r2SCAN+rVV10 gives the reaction O-B(OiPr)2* + H2O → O-B(OH)(OiPr)* + iPrOH (co-reactant's ligand exchange; following O-H* + B(OiPr)3 → O-B(OiPr)2* + iPrOH; the grafted B is bonded to one O of the surface) on low-cristobalite SiO<sub>2</sub>(101) carrying 4.9 single (Q³) SiOH groups per 100 Å² (1.63 nm² cell) a saddle-point distance R(B···O) of the bond formed in the reaction of 1.55 Å, a H-O distance at the transition state (a bond that the reaction forms, shorter of two) of 1.13 Å, a H-O distance at the transition state (a bond that the reaction forms, longer of two) of 1.32 Å, a transition-state O-H bond length, shorter of the two bonds broken of 1.12 Å, a transition-state O-H bond length, longer of the two bonds broken of 1.32 Å and a saddle-point distance R(B···O) of the bond broken in the reaction of 1.58 Å.